- Sn at the Σ3 (111)[1-10] symmetric tilt grain boundary in bcc W, substituting for W, 1.44 solute atoms per nm²: LAK + Landauer transport (remark: the same calculation in r2SCAN missed its lab check on pure metals' clean boundaries; the functionals differ widely on the added resistance; may not be converged) specific resistance added to the clean boundary's 0.1 fΩ m², specific resistance 1.77 fΩ m², mean electron reflection probability 56.6 %, Landauer conductance per area 0.3197 ×10¹⁵ S/m²
- Mg impurity in a Σ7 [-111](321) symmetric tilt boundary of BCC Mo, substitutional at Mo site, 5.38 solute atoms/nm²: r2SCAN + Landauer transport (remark: this method missed its lab check on pure metals' clean boundaries; the solute changed the boundary's structure; may not be converged) specific resistance added to the clean boundary's 0.291 fΩ m², specific resistance 1.06 fΩ m², mean electron reflection probability 55.8 %, Landauer conductance per area 0.5270 ×10¹⁵ S/m²
- H-doped Σ3 (112)[1-10] symmetric tilt grain boundary of fcc Ir, interstitial site, solute coverage 2.76 atoms/nm²: LAK + Landauer transport (remark: the same calculation in r2SCAN missed its lab check on pure metals' clean boundaries; may not be converged; the boundary changed form in its last relaxation) specific resistance added to the clean boundary's -0.034 fΩ m², specific resistance 0.569 fΩ m², mean electron reflection probability 52.8 %, Landauer conductance per area 0.9283 ×10¹⁵ S/m²
- Zn occupying the Al site at the (211) twin boundary in θ-CuAl₂, solute concentration per unit boundary area: 2.71 nm⁻²: PBEsol + Landauer transport (remark: the same calculation in r2SCAN missed its lab check on pure metals' clean boundaries; may include another fault beside the boundary; may not be converged) specific resistance added to the clean boundary's 0.080 fΩ m², specific resistance 0.947 fΩ m², mean electron reflection probability 48.3 %, Landauer conductance per area 0.5104 ×10¹⁵ S/m²